Formula; Symmetry; Theory; Result
Ni2Fe3; Pmna; DFT (PBEsol); "lattice parameter along the a axis 4.007 angstrom; b-axis lattice constant 2.429 angstrom; length of lattice vector c 11.28 angstrom; volumetric mass density 8.619 g/cc; avg. NN distance rNN 2.354 angstrom; separation of the closest pair of atoms 2.303 angstrom"
BiAg16Ca4Sb3; P-43m; PET-MAD-S 1.6 (machine-learned potential); K0 66 GPa